Simulation summary

Ni-Zn-Ga compound Ni₉ZnGa₂ [No. 123] | MS1 | near-Fermi-level density of states (DOS, window half-width ≈ 0.4 eV): 0.584 states/eV per atom | DOS spin polarization near E_F: -45.59 % | maximum local spin moment: 0.479 Bohr magnetons